Calculated properties

* KSrGeCl5 in C2/c, No. 15: r²SCAN+rVV10 shifted to the HSE06 gap refractive index at long wavelengths 1.74, electronic permittivity 3.04, refractive index at 589 nm 1.78, birefringence at long wavelengths 0.075, birefringence at 589 nm 0.087, Abbe number 26
* Cs2AgZn2F7 in I4/mmm, No. 139: r²SCAN shifted to the HSE06 gap refractive index at long wavelengths 1.58, electronic permittivity 2.49, refractive index at 589 nm 1.59, birefringence at long wavelengths 0.001, birefringence at 589 nm 0.001, Abbe number 72
* Tl2TiW3O12 in C2: r²SCAN shifted to the HSE06 gap refractive index at long wavelengths 2.22, electronic permittivity 4.95, refractive index at 589 nm 2.31, birefringence at long wavelengths 0.119, birefringence at 589 nm 0.142, Abbe number 18
* Li3SrCrN3 in R-3, No. 148: r²SCAN shifted to the HSE06 gap refractive index at long wavelengths 2.58, electronic permittivity 6.64, refractive index at 589 nm 3.70, birefringence at long wavelengths 0.294, birefringence at 589 nm 2.367, onset of direct absorption at 1 per μm 1.83 eV
* C2H4O2N2 in P2_1/c, No. 14: r²SCAN+rVV10 shifted to the HSE06 gap refractive index at long wavelengths 1.70, electronic permittivity 2.88, refractive index at 589 nm 1.73, birefringence at long wavelengths 0.445, birefringence at 589 nm 0.490, Abbe number 29
* CaMn3O(PO4)3 in P21/m: r²SCAN+U shifted to the HSE06 gap refractive index at long wavelengths 1.88, electronic permittivity 3.52, refractive index at 589 nm 1.97, birefringence at long wavelengths 0.174, birefringence at 589 nm 0.244, onset of direct absorption at 1 per μm 2.51 eV
* K3Mg2MnF9 in P-3m1, No. 164: r²SCAN+U shifted to the HSE06 gap refractive index at long wavelengths 1.43, electronic permittivity 2.05, refractive index at 589 nm 1.44, birefringence at long wavelengths 0.000, birefringence at 589 nm 0.000, Abbe number 110
* Fr5O6At in C2/m, No. 12: r²SCAN+rVV10 shifted to the HSE06 gap refractive index at long wavelengths 1.92, electronic permittivity 3.67, refractive index at 589 nm 1.99, birefringence at long wavelengths 0.031, birefringence at 589 nm 0.039, onset of direct absorption at 1 per μm 2.86 eV
* CsNaSeCl6 in P312, No. 149: r²SCAN+rVV10 shifted to the HSE06 gap refractive index at long wavelengths 1.90, electronic permittivity 3.61, refractive index at 589 nm 2.00, birefringence at long wavelengths 0.007, birefringence at 589 nm 0.005, Abbe number 11
* Rb3La2NpTe6 in C2/m, No. 12: r²SCAN+rVV10 shifted to the HSE06 gap refractive index at long wavelengths 2.37, electronic permittivity 5.62, refractive index at 589 nm 2.62, birefringence at long wavelengths 0.183, birefringence at 589 nm 0.357, onset of direct absorption at 1 per μm 2.30 eV
* Cs2Cu2P6O18·8H2O in P-1, No. 2: r²SCAN shifted to the HSE06 gap refractive index at long wavelengths 1.50, electronic permittivity 2.25, refractive index at 589 nm 1.51, birefringence at long wavelengths 0.041, birefringence at 589 nm 0.042, Abbe number 91
* Cs2MnTiS4 in Fddd, No. 70: r²SCAN+rVV10 shifted to the HSE06 gap refractive index at long wavelengths 2.04, electronic permittivity 4.18, refractive index at 589 nm 2.15, birefringence at long wavelengths 0.204, birefringence at 589 nm 0.246, onset of direct absorption at 1 per μm 2.79 eV